zinc-blende InP [F-43m], Gd on In's site by HSE06 hybrid DFT -> sole stable charge state 0.00 e
reconstructed hydroxylated (0001) surface of hexagonal La$_2$O$_3$, carrying OH groups, following adsorption of 0.8 HCl per nm², removal of one surface atom as H2O(g), 1.20 nm^2 surface supercell by RPBE//r2SCAN+rVV10 (remark: not checked against measurements; an upper bound) -> removal energy at the easiest site found, with any ligands taken from the surface 0.95 eV
Ru cluster with 4 atoms on Ti(0001), most stable horizontal arrangement by DFT (PBEsol) (remark: the program warned about an electronic state; the slab's magnetism may be an artefact) -> closest Ru···Ru contact within the cluster 2.87 Å, closest contact with a surface Ti atom 2.28 Å, Hirshfeld net spin population N↑ − N↓ of the cluster 0.0 Bohr magnetons, metal–support adhesion energy of the whole cluster, with the free cluster held in its adsorbed shape (positive if bound) 25.64 eV
ZrB$_2$ [P6/mmm], vacancy-mediated migration of copper, Zr-site substitutional–vacancy pair, vacancy also on the Zr site by PBEsol on r2SCAN geometries (remark: not checked against measurements; may not be converged with the cell's size) -> solute–vacancy binding energy (positive = attractive) -0.15 eV
free-standing (100) slab of antipolar orthorhombic (Pbca) HfO$_2$ with 12 cation layers, indices based on a 10.0 × 5.2 × 5.0 Å unit cell, bare surfaces by r2SCAN+rVV10 (remark: not checked against measurements) -> ECoN in cation layer 1 from the surface (mean of both sides) 5.4, ECoN in cation layer 2 from the surface (mean of both sides) 6.8, ECoN in cation layer 3 from the surface (mean of both sides) 6.9, ECoN in cation layer 4 from the surface (mean of both sides) 6.9, ECoN in cation layer 5 from the surface (mean of both sides) 6.9, ECoN in cation layer 6 from the surface (mean of both sides) 6.9
interstitial Cl in amorphous In-Ga-Zn-O with an In:Ga:Zn atomic ratio of 3:1:1, site optimized at q = -1 to chloride, Cl bound to In neighbors at 2.60 Å, 2.65 Å and 2.85 Å, ε$_F$ at the CBM, Cl chemical potential from ½Cl$_2$ by r2SCAN meta-GGA (remark: a learned potential made the glass; not checked against measurements; one site in one model) -> energy of formation for charge state -1 -0.51 eV
N_O in a-InGaZnO$_4$, where the host O had bonds of 2.02 Å to Ga and 2.11, 2.16 and 2.29 Å to In, Fermi level at the bottom of the conduction band, with respect to 1/2 N$_2$ and 1/2 O$_2$ by HSE06 hybrid DFT (remark: a learned potential made the glass; not checked against measurements, and a related check on crystals missed; a single hole may be bound too weakly; one site in one model) -> energy of formation for charge state 0 5.12 eV
hydroxylated anatase TiO$_2$ (001) facet with 4.7 singly coordinated OH groups per nm², C atom (in C5H16NSi, which has no bond to the surface; bonded to 3 H and Si; C-Si 1.86 Å) of reacted SiMe3(NMe2) (turned into C5H16NSi (with H from the slab, with no bond to the surface)), at a coverage of 0.78/nm² by PBEsol ΔSCF on r2SCAN+rVV10 geometries (remark: its lab check passed, but had no case like this; the real surface's full reconstruction is left out; other products may be lower) -> E$_B$(C 1s) (adsorbate-free surface E$_{vac}$ = 0, calibrated to one experimental line) 291.03 eV
bare (110) face of RuAl, C atom (bonded to H, 2 C and Ru; one of 4 alike) of intact adsorbed tricarbonyl(1,3-cyclohexadiene)ruthenium, at a coverage of 1.00/nm² by PBEsol ΔSCF on r2SCAN+rVV10 geometries (remark: its lab check passed, but had no case like this) -> binding energy E$_b$ of the carbon 1s level with respect to the Fermi energy after calibration to one experimental line 283.98 eV
a-GaZnO (Ga:Zn = 2:1), O atom (bonded to 2 Ga and 2 Zn; to 2 Ga and 1 Zn without the defect; 2.89 Å from the defect) at an O vacancy (charge +2; the missing O was bonded to 2 Ga and 2 Zn; nearest metals Ga at 1.8 Å, Zn at 2.3 Å, Zn at 2.6 Å, Ga at 2.6 Å and Zn at 3.0 Å) by HSE06 on r2SCAN geometries (remark: such values missed their lab check; a learned potential made the glass; includes a lasting rearrangement of the glass) -> ¹⁷O QCC (C_Q) 3.66 MHz
the gas-phase dissociative ionization e⁻ + Ni(OAc) → Ni⁺ + OAc + 2 e⁻ by ωB97M-V//ωB97X-D3(BJ) (remark: not checked against measurements) -> thermochemical threshold at 0 K 11.63 eV
CCCHCHCCHO + O → CCCHCHCCO + OH reaction with all species adsorbed on Mo(111) by rev-vdW-DF2 -> length of the breaking C-H bond in the transition state 1.53 Å, r(H···O) of the newly forming bond in the transition structure 1.34 Å, abs(ν$_{imag}$) at the TS, rigid slab 1582 cm^-1, net atomic Bader charges summed over the adsorbate in the transition state -3.91 e, ZPE(TS) − ZPE(reactant state) -0.17 eV
layered hexagonal (held flat) Zn0.67Mg0.33O with Ti on 2.08% of the cation sites and compensating vacancies on 2.08% of the cation sites, stress-free, one quasi-random Zn30Mg16TiO48 cell by r2SCAN+rVV10 -> Bader charge of Zn (average) 1.30 e, Bader charge of Mg (average) 1.74 e, Bader charge of Ti (average) 2.27 e, Bader charge of O (average) -1.44 e
gaseous SnMe2I⁻, singlet, anion of: iododimethyltin by ωB97X-D3(BJ) -> energy of zero-point vibrations 1.931 eV
one adsorbed Cu atom at an A-type step (square microfacet) of Cu(111) with an alternating Cu–Ta step edge by r2SCAN+rVV10 (remark: this method missed its lab check on metal adatoms; the added element's arrangement is assumed) -> step-foot adsorption energy, E$_{ads}$ = E(slab+atom) − E(slab) − E(atom) -4.095 eV
SiC (polytype 3C, space group F-43m, dopant Al, Si-site dopant occupancy 6.25%, concentration 3.0×10²¹ cm⁻³), neutral dopants on a regular lattice, r2SCAN cell of the dopant-free crystal, SOC off by LAK on r2SCAN geometries (remark: the same calculation in HSE06 missed its lab check) -> free-hole optical mass m$_{opt}$ 0.789 mₑ, plasma energy E$_p$ without background dielectric screening 2.30 eV